First-principles data

At the DFT (r2SCAN) level, amorphous W39Si23N38 (without spin, neighbours within 0.45 Å of the summed covalent radii) (remark: a learned potential made the glass) shows a mean N-Si coordination number (Si around central N) of 1.37, a mean N-W coordination number (W around central N) of 2.60, a mean Si-N coordination number (N around central Si) of 2.27, an average Si–Si coordination number of 0.36, a mean Si-W coordination number (W around central Si) of 4.19 and a mean W-N coordination number (N around central W) of 2.60.